Calculations on interstitial In in AgIn(SO4)2 (C2/m) with HSE06 yield an E(3+/1+) - E_VBM of 1.17 eV and an E_CBM - E(3+/1+) of 3.14 eV.
Calculations on Si-site Al neighboring Si-site Hf in alpha-quartz SiO₂ with HSE06 yield a M_tot (q = 0) of 1 μB and a M_tot (q = -1) of 0 μB.
With r2SCAN with HSE06 band edges, we obtain for O-site N in cubic Bi₁₂SnO₂₀ (I23) (Wyckoff position 8c at (0.39, 0.39, 0.39), growth conditions giving the defect its lowest formation energy) (remark: further charges may be stable) a formation energy (charge +3, Fermi level at VBM) of -0.56 eV, a formation energy (charge +2, Fermi level at VBM) of 1.11 eV, a formation energy (charge +1, Fermi level at VBM) of 2.61 eV, a formation energy (charge 0, Fermi level at VBM) of 3.49 eV and a formation energy (charge -1, Fermi level at VBM) of 4.64 eV.
With r2SCAN, we obtain for the (100) monoclinic Ge₃Se₄ surface (C2/m) (a half layer of Ge termination above 2 Se) a surface energy σ of 0.1 J/m^2.
With HSE06, we obtain for Zn-site Cu neighboring O-site S in zincite (ZnO) (remark: Cu_Zn–S_O(+4) may not be converged; Cu_Zn–S_O can rearrange into a lower defect) a metastable E(4+/3+) - E_VBM of 0.77 eV and a metastable E_CBM - E(4+/3+) of 1.76 eV.
Calculations on the (102̄) monoclinic Cu₅V₂O₁₀ surface (P2₁/c) (Cu termination above O) with r2SCAN yield a surface energy σ of 0.8 J/m^2.
With r2SCAN+rVV10, we obtain for rhombohedral UHTeBr (R3m) a Fermi-level DOS including spin-orbit effects of 0.06 per eV per atom.
Calculations on Si-site Ge neighboring a C interstitial in 4H-SiC (P6₃mc) with HSE06 yield a M_tot (q = +2) of 0 μB, a M_tot (q = +1) of 1 μB, a M_tot (q = -1) of 1 μB and a M_tot (q = -2) of 0 μB.